DFT (PBEsol) run on 4H-CSi, W replacing Si (W(Si)), 4H structure, defect on Si_k with net charge +1 and 1 unpaired electron (remark: its small supercell probably lowers the symmetry; rough, as its electronic state depends on the k-points; the force constants are rough; sensitive to a small gap between the defect's levels) finished: W–C bond-stretching force constant (2 nearest C neighbours) = 16.7 eV/Å², spring constant for stretching between tungsten and the 3rd closest carbon atom = 15.2 eV/Å², spring constant along the line from tungsten to the 4th closest carbon atom = 14.3 eV/Å²